CdZn$_{2}$MgTe$_{4}$ (Pm, no. 6) by PET-MAD-S 1.6 (machine-learned potential) → compression modulus 41 GPa
Ru$_{2}$MoSi (P4/mmm, no. 123) by r²SCAN → crystal density 10.09 g/cm^3, mean NN distance 2.544 angstrom, lattice constant a 2.859 angstrom, cell length c 6.567 angstrom, average distance from the Mo site to its 12 nearest neighbors 2.780 angstrom
TiAg$_{2}$MgSe$_{4}$ (I$\bar{4}$, no. 82) by GGA-PBEsol → lattice constant a 5.920 angstrom, cell length c 11.53 angstrom, crystal density 4.961 g/cm^3, mean NN distance 2.470 angstrom, d$_{min}$(Ti–first shell) 2.395 angstrom, distance from Ti to its farthest first-shell neighbor 2.395 angstrom
ZnSiN2 (R-3m) by GGA-PBEsol (remark: doubtful) → c-axis lattice thermal conductivity at 300 K 5.625 W m⁻¹ K⁻¹
RhAg5 (P4/mmm) by SevenNet-l3i5 (machine-learned potential) → volume 17.3 Å^3/atom
Ge2BiSbSe5 (R3m) by rVV10 → minimum optical phonon frequency ω$_{min}$ at the Γ point (imaginary modes negative) 24.10 cm⁻¹
Nb$_{3}$TiCN$_{3}$ (Pm$\bar{3}$m, no. 221) by SevenNet-l3i5 (machine-learned potential) → volume 10.8 Å^3/atom
Fe2Co2Ni3Pt (Fmmm) by GGA-PBEsol → magnetization M 1.38 μB per atom
InGe$_{2}$Sb (I$\bar{4}$2d, no. 122) by SevenNet-l3i5 (machine-learned potential) → minimum optical phonon frequency ω$_{min}$ at the Γ point (imaginary modes negative) 28.83 cm⁻¹
scheelite-type MoCaO$_{4}$, under biaxial strain of -0.5% in the (110) plane by MACE-MPA-0 (machine-learned potential) → strain-induced change in total energy 0.252 meV/atom, direction-averaged in-plane stress σ$_{ip}$ (positive for tension) -0.585 GPa
Cu$_{6}$AgIr (P4/mmm, no. 123) by GGA-PBEsol → density of states within about 0.2 eV of the Fermi energy 0.519 states/eV per atom, modulus of rigidity (Hill average) 57.92 GPa, aggregate Young's modulus Y (VRH) 156.9 GPa, second-order elastic constant C$_{11}$ 216.9 GPa, second-order elastic constant C$_{12}$ 159.5 GPa, second-order elastic constant C$_{13}$ 160.3 GPa
CoV (Pm$\bar{3}$m, no. 221) by PBEsol+DMFT → largest persistent d-electron local moment in the paramagnet 0.748 μ_B, maximum instantaneous local moment of a d shell 1.959 μ_B, quasiparticle mass enhancement 1/Z 2.061